## IrO$_{2}$H$_{5}$Cl$_{6}$ (space group C2/c, no. 15), iridium-193 Mössbauer spectra
r²SCAN+rVV10 results
Ir isomer shift relative to Ir metal: -0.31 mm/s

## LaIrC$_{2}$ (lanthanum iridium carbide) (space group Amm2, no. 38), iridium-193 Mössbauer spectra
DFT-r2SCAN results
Ir isomer shift relative to Ir metal: 0.43 mm/s

## MgIrO$_{4}$ (magnesium iridium oxide) (space group Pnc2, no. 30), iridium-193 Mössbauer spectra
DFT-r2SCAN results
Ir isomer shift relative to Ir metal: 0.50 mm/s

## RuIrGaGe (ruthenium iridium gallium germanide) (space group F$\bar{4}$3m, no. 216), iridium-193 Mössbauer spectra
DFT-r2SCAN results
Ir isomer shift relative to Ir metal: -1.10 mm/s
Ir Mössbauer ΔE$_{Q}$: 0.00 mm/s

## intermetallic Sr$_{8}$IrAu$_{2}$ (space group C2/m, no. 12), iridium-193 Mössbauer spectra
r²SCAN+rVV10 results
Ir isomer shift relative to Ir metal: 2.66 mm/s

## Mg$_{2}$IrB$_{6}$ (magnesium iridium boride) (space group Pbam, no. 55), iridium-193 Mössbauer spectra
DFT-r2SCAN results
Ir isomer shift relative to Ir metal: 0.27 mm/s

## BaIrF6 (space group R-3m), 193Ir Mössbauer spectrum
DFT-r2SCAN results
Ir isomer shift relative to Ir metal: -1.60 mm/s

## Zr3Ir2Pd (space group Cmmm), 193Ir Mössbauer spectrum
DFT-r2SCAN results
Ir isomer shift relative to Ir metal: 1.61 mm/s

## PtIrTe$_{3}$ (platinum iridium telluride) (space group R$\bar{3}$m, no. 166), iridium-193 Mössbauer spectra
r²SCAN+rVV10 results
Ir isomer shift relative to Ir metal: -0.30 mm/s

## Zr2Ta3Ir (space group P63/mmc), 193Ir Mössbauer spectrum
DFT-r2SCAN results
Ir isomer shift relative to Ir metal: 1.92 mm/s

## MgCo$_{2}$IrC (magnesium cobalt iridium carbide) (space group P4/mmm, no. 123), iridium-193 Mössbauer spectra
DFT-r2SCAN results
Ir isomer shift relative to Ir metal: 0.04 mm/s

## intermetallic ScTiCoIr (space group F$\bar{4}$3m, no. 216), iridium-193 Mössbauer spectra
DFT-r2SCAN results
Ir isomer shift relative to Ir metal: 2.21 mm/s
Ir Mössbauer ΔE$_{Q}$: 0.00 mm/s